{"formula": "gas-phase dissociative electron attachment e⁻ + PhCF3 → Ph + CF3⁻", "case": "parent molecule: trifluoromethylbenzene", "xc": "CCSD(T)//ωB97X-D3(BJ)", "remark": "not checked against measurements", "thermodynamic threshold (T = 0 K) [eV]": 2.99}
{"formula": "Q³ α-cristobalite SiO2(101) surface (4.9 SiOH nm⁻²)", "case": "band of the scissor of CH2 bonded to C and N (mixed with the antisymmetric deformation of CH3 bonded to C; 5 modes per cell) at the reacting site after the step O-H* + Hf(NEt2)4 → O-Hf(NEt2)3* + HNEt2, lateral cell size 1.6 nm²", "xc": "r2SCAN+rVV10", "remark": "not checked against measurements; the product may have lower forms", "IIR per cell (E ⊥ surface) [km/mol]": 4.6}
{"formula": "GaAs", "sg": "F-43m, No. 216", "case": "ordered alloy formed by replacing 1 out of every 8 As atoms with Si, Ga8As7Si (F-43m), uncharged cell, pure shear stress on (111) along [11-2], other stresses zero", "xc": "r2SCAN meta-GGA", "elastic strain energy per atom at a shear strain of 21% [meV atom⁻¹]": 84.5, "elastic strain energy per atom at a shear strain of 24.5% [meV atom⁻¹]": 111.8, "elastic strain energy per atom at a shear strain of 28% [meV atom⁻¹]": 141.5, "elastic strain energy per atom at a shear strain of 31.5% [meV atom⁻¹]": 172.9, "elastic strain energy per atom at a shear strain of 35% [meV atom⁻¹]": 205.2, "elastic strain energy per atom at a shear strain of 38.5% [meV atom⁻¹]": 237.9}
{"formula": "reaction AlH3(N(CH3)3)* → AlH3* + N(CH3)3* on Ru(0001) precovered with 3.1 Me-amd per nm²", "case": "1.59 nm² cell, Me-amd: N,N'-dimethylacetamidinate", "xc": "optB88-vdW//rev-vdW-DF2", "remark": "the same calculation in rev-vdW-DF2 missed its lab check on clean surfaces' barriers; the barrier may be too high, as the path starts above the reactants' lowest state", "activation barrier relative to the adsorbed reactant [eV]": 0.67, "transition-state energy relative to the gas-phase reactant [eV]": -1.46}
{"formula": "bare β-Ga2O3 (010) surface", "case": "surface O atom (bonded to 4 Ga; 1.6 Å below the adsorbate-free surface's top heavy atom) beside reacted H2S (split into SH (on Ga) and H (on O)), coverage = 0.73/nm2", "xc": "r2SCAN on r2SCAN+rVV10 geometries", "remark": "the surface is metastable, as it has a lower form; other products may be lower", "O Bader charge (ground state) [e]": -1.30, "q_Bader(O) with the core hole (hole charge included) [e]": -0.82}
{"formula": "TiO2 (anatase, 16 f.u.) with Ti partially replaced by 1 Y and 1 Sb", "case": "most stable arrangement identified, C2 cell fully relaxed at 0 GPa, ideal anatase axis convention with a ≤ b", "xc": "DFT (PBEsol)", "remark": "not checked against measurements", "unit cell parameter a [Å]": 3.805, "b-axis lattice constant [Å]": 3.805, "c-axis lattice constant [Å]": 9.750, "cell volume divided by the number of formula units [Å³]": 35.29, "greatest deviation of any interaxial angle from 90° [degrees]": 0.1}
{"formula": "initially bare Cu(110), then modified (added Cl: 16.7 per nm²)", "case": "recoil ejection of Cl from the surface, kick along the outward normal to the Cl atom, which has 2 Cl-Cu bonds to the surface and lies 2.61 Å below the highest atom, 0.72 nm² cell at 0 K", "xc": "r2SCAN meta-GGA", "average Cl-Cu bond length to the surface before the kick [Å]": 2.17, "initial Bader charge of the Cl recoil atom [e]": -0.51, "mean Bader charge on the bonded Cu neighbors before the kick [e]": 0.62}
{"formula": "hexagonal VN", "sg": "P-6m2, No. 187", "case": "vacancy-assisted Cd migration, substituting for V, as a complex with a vacant V site", "xc": "RPBE on r2SCAN geometries", "remark": "not checked against measurements; a structure wasn't relaxed in its final electronic state", "impurity–vacancy binding energy (positive if attractive) [eV]": 0.63}
{"formula": "cubic CoSi2", "sg": "Fm-3m, No. 225", "case": "randomly distributed F_Co substitutional defects, Co-site fraction 17%, overall site fraction 5.8/100", "xc": "r2SCAN on PBEsol geometries", "remark": "many defects may have changed form on relaxing; not fully relaxed", "approximate relative contribution of cobalt to the PDOS at EF [%]": 69, "approximate relative contribution of silicon to the PDOS at EF [%]": 29, "approximate relative contribution of fluorine to the PDOS at EF [%]": 2}
{"formula": "the reaction MoO2Br2* + SiI3* → MoO2Br* + SiBrI3* on Mo/Si-terminated tetragonal MoSi2(110)", "xc": "rev-vdW-DF2", "remark": "a much lower path may exist", "r(Mo···Br) of the scissile bond in the transition structure [Å]": 3.57, "Br···Si distance in the TS geometry (bond making) [Å]": 2.97, "absolute value of the transition-state imaginary frequency, frozen slab [1/cm]": 43, "q_Bader(ads) at the TS [e]": -1.45, "zero-point energy correction to the forward activation energy [eV]": -0.02}
{"formula": "gaseous MnCp(CO)(NCMe)", "case": "name: (acetonitrile)(carbonyl)(cyclopentadienyl)manganese", "xc": "ωB97X-D3(BJ)", "remark": "a ground state's spin is unsure", "zero-point energy [eV]": 3.826}
{"formula": "hydroxylated monoclinic ZrO2 (-111) facet with 4.5 μ-OH groups per nm²", "case": "C atom (bonded to H, N and C, and to Zr of the surface) of intact adsorbed pyrrole, coverage = 0.75/nm2", "xc": "HSE06 ΔSCF on r2SCAN+rVV10 geometries", "remark": "not checked against measurements", "core-level C 1s binding-energy shift (relative to C bonded to H, N and C in gaseous pyrrole) [eV]": -0.99}
{"formula": "one additional F atom incorporated in an amorphous Ta50C25N25 matrix", "case": "in one cell, at the highest saddle of the easiest endless path, with nearby atoms Ta 2.10, Ta 2.19, Ta 2.24, C 2.36, Ta 2.40, Ta 2.57 Å away, without zero-point energy", "xc": "PBEsol on rescaled r2SCAN geometries", "remark": "not checked against measurements; the glass itself settled at a site, which makes this unsure; a most stable site has a host atom moved to another place, and a lower one may have been missed; for H in metallic glasses such barriers are mostly above the measured ones; a learned potential made the glass", "diffusion activation energy [eV]": 2.32}
{"formula": "chromium at the Σ13 (510)[001] symmetric tilt boundary of body-centered cubic Mo", "case": "one solute per 0.76 nm² of boundary area", "xc": "RPBE", "remark": "only its sign in r2SCAN was checked against measurements", "Rice-Wang change in work of separation per solute atom, solute at its most stable site on either fracture surface (negative if embrittling) [eV]": -0.08}
{"formula": "capacitor stack at 0 V (film: wurtzite Al0.75Y0.25N (0001), both electrodes: Zr-terminated ZrB2 (0001))", "case": "N = 8 cation planes, zigzag-chain ordering of the minority cation, ZrB2 (AlB2 type) strained to the film, sharp interfaces, monodomain, planes counted along P", "xc": "r2SCAN+rVV10", "remark": "not checked against measurements; the electrode is strained by up to 5.6%", "mean cation Bader charge q_Bader in cation plane 7 [e]": 2.28, "mean cation Bader charge q_Bader in cation plane 8 [e]": 1.46}
{"formula": "reaction Al(N(CH3)2)2(Me-amd)* → Al(N(CH3)2)2* + Me-amd* on Al-terminated NiAl(100)", "case": "Me-amd: N,N'-dimethylacetamidinate", "xc": "RPBE//rev-vdW-DF2", "remark": "the barrier may be far too high, as the path may not begin at the reactant's lowest pose", "activation barrier relative to the adsorbed reactant [eV]": 0.49, "transition-state energy relative to the gas-phase reactant [eV]": -1.07}